Computed values

Crystal, Space group, Method, Cell volume per atom [Å3/atom]
Li2AlHO2, P-3m1, r²SCAN, 8.0
rhombohedral LuCuO2, R-3m, r²SCAN, 14.5